Calculated properties

Ni2Au2In5Bi in P3m1 by r2SCAN+rVV10 (remark: doubtful) → density of electronic states g(E) within roughly 0.2 eV on either side of the Fermi level 0.451 states/eV per atom
CaTaNO2 in P4/mmm by PBEsol → K_0 213 GPa
Y2AuPd3 in P4mm by HISS → computed band gap 0.0 eV
YLuO3 in R-3c by PBEsol → ΔH_f -3.5 eV per atom
Ti5CrMn6 in Immm, at 2.5 GPa by CHGNet 0.3.0 (machine-learned potential) → volume per atom 13 Å^3/atom
Pb8S5Se3 in C2/m, C2/m ordered phase, 38% dissimilar pairs by HSE06 → computed lowest direct band-gap energy E_dir 0.840 eV
LaPdInGa2 in Imm2 by GAM → computed band gap 0.0 eV
Zr3TaC2 in P-3m1 by LDA (remark: doubtful: it includes the strain energy of another functional's geometry) → ΔH_f -0.6 eV per atom
Y2TaMoCSi2 in Cm, fixed Y2CrMoCSi2 cell by r2SCAN+rVV10 → density of electronic states g(E) within roughly 0.2 eV on either side of the Fermi level 0.364 states/eV per atom
Mo3Te4 in R-3, biaxial ε_∥ = -0.8%, (11-20) plane by PET-MAD-S 1.6 (machine-learned potential) → strain energy 0.508 meV/atom, average in-plane stress (tensile positive) -0.423 GPa
PdSe in Fm-3m by r²SCAN (remark: doubtful: it includes the strain energy of another functional's geometry) → ΔE (vs. R-3m phase) -18.25 meV/atom
BaAu2AlGa in Pmm2, +2.4% [010]/[001] shear strain by r²SCAN → average nearest-neighbor distance ⟨d_NN⟩ 2.799 Å, minimum first-shell distance around Au 2.610 Å, longest Au–neighbour distance in the first coordination sphere 2.712 Å